With DFT-HSE06, we obtain for Sc on Al's site next to a vacancy of Al in wurtzite AlN (P63mc) (charge -1, spin 1, about Cs symmetry, nucleus: Al with 4 N at 1.87 to 1.89 Å, 1.89 Å from the atom with the most spin, mean of 2 alike) (remark: the isotropic part lacks core polarization) an a_iso(²⁷Al) of -12.4 MHz and a ²⁷Al anisotropic hyperfine constant b (A∥ = a + 2b) of 0.71 MHz.
With r2SCAN on HSE06 geometries, we obtain for Cl_O-N_O in alpha-alumina (charge +1, spin 1/2, about C1 symmetry, nucleus: Al with 4 O at 1.75 to 2.13 Å, 1 N at 2.02 Å and 1 Cl at 2.15 Å, 2.02 Å from the atom with the most spin) (remark: the isotropic part lacks core polarization) an a_iso(²⁷Al) of 1.98 MHz and a ²⁷Al anisotropic hyperfine constant b (A∥ = a + 2b) of 2.70 MHz.